DFT results

When ordered In0.75Ga0.25N (Pm) is calculated with DFT-PBE, the lowest optical-branch frequency at the BZ center (negative for an imaginary mode) is 85.76 cm-1. We ran DFT (LDA) on HfZrO4 (P-4m2) and found that its lowest optical-branch frequency at the BZ center (negative for an imaginary mode) is 116.6 cm-1. When TaAl12 (Im-3) is calculated with DFT-PBEsol, the lowest optical-branch frequency at the BZ center (negative for an imaginary mode) is 123.2 cm-1. We ran SevenNet-l3i5 (machine-learned potential) on NbTaCo6 (P4/mmm) and found that its lowest optical-branch frequency at the BZ center (negative for an imaginary mode) is 100.3 cm-1. When SrCaNb2O6 (P4/mmm) is calculated with MACE-MPA-0 (machine-learned potential), the lowest optical-branch frequency at the BZ center (negative for an imaginary mode) is -157.7 cm-1. When SiGe5 (I-4m2) (under 1.5 GPa pressure) is calculated with DFT-PBEsol, the lowest optical-branch frequency at the BZ center (negative for an imaginary mode) is 68.99 cm-1. When ErYGaCd (F-43m) is calculated with PET-OMat-S (machine-learned potential), the lowest optical-branch frequency at the BZ center (negative for an imaginary mode) is 106.5 cm-1. We ran PET-OMAD-S (machine-learned potential) on HfTa5C6 (P-3m1) and found that its lowest optical-branch frequency at the BZ center (negative for an imaginary mode) is 71.42 cm-1. We ran PET-OMat-S (machine-learned potential) on In7AlP6Sb2 (Pm) and found that its lowest optical-branch frequency at the BZ center (negative for an imaginary mode) is 27.24 cm-1. We ran DFT-PBE on CdHgS2 (P4/mmm) (on the lattice of MgHgS2) and found that its lowest optical-branch frequency at the BZ center (negative for an imaginary mode) is 50.52 cm-1. When InAl3B2N6 (P3m1) is calculated with PET-MAD-S 1.6 (machine-learned potential), the lowest optical-branch frequency at the BZ center (negative for an imaginary mode) is 71.41 cm-1. We ran PET-OMAD-S (machine-learned potential) on ordered InP0.5Sb0.5 (P3m1) and found that its lowest optical-branch frequency at the BZ center (negative for an imaginary mode) is 36.59 cm-1.